Crystal	Space group	Theory	Single-crystal elastic constant C11 [GPa]	Single-crystal elastic constant C12 [GPa]	Single-crystal elastic constant C13 [GPa]	Single-crystal elastic constant C22 [GPa]	Single-crystal elastic constant C23 [GPa]	Single-crystal elastic constant C33 [GPa]
TiNb2Se6	C2/m	r2SCAN+rVV10	47.6	21.3	24.7	136	23.1	111